Simulation summary

| Crystal | Case | Method | Remark | net Ru deposition per ALD cycle at 200 °C [atoms/nm²] |
|---|---|---|---|---|
| thermal ALD of Ru on Ru(0001) from Ru(acac)3, then NH3, then H2 | doses: 10 Pa for 2 s then 100 Pa for 10 s then 100 Pa for 10 s, with 5 s purges, acac: acetylacetonate | a mean-field microkinetic model on r2SCAN+rVV10//rev-vdW-DF2 (worse than guessing on published processes) | this model missed its lab check; the model has no sink for the precursor's carbon, so any that stays limits growth; self-limited growth, with solid C favoured | 0.29 |